First-principles data

| compound | space group | functional | remark | energy of mixing ΔE_mix (reference states: Au3Ag and Cd3Ag, both in space group Cmmm) [meV/atom] |
|---|---|---|---|---|
| Cd3Au3Ag2 | C2/m | r2SCAN | doubtful: two programs disagree under PBEsol | -129.2 |